Computed values

When the etch step (*O)TiF3 + HF(g) + H2O(g) → *OH + H2O(g) + TiF4(g) (HF breaking the last Ti-O back bond, with H2O as the proton's relay; once the site has reacted with 2 HF; Ti in place of the reacting Si atom; the site also has a dative bond to *OH) on α-cristobalite SiO2(101) with 4.9 single silanols per nm² (1.63 nm² cell) is calculated with r2SCAN+rVV10, the highest occupied level of the slab (before the step, relative to vacuum) is -8.22 eV, the lowest unoccupied level of the slab (before the step, relative to vacuum) is -3.83 eV, the highest occupied level of the slab (after the step, with any gaseous product gone, relative to vacuum) is -7.98 eV and the lowest unoccupied level of the slab (after the step, with any gaseous product gone, relative to vacuum) is -1.54 eV.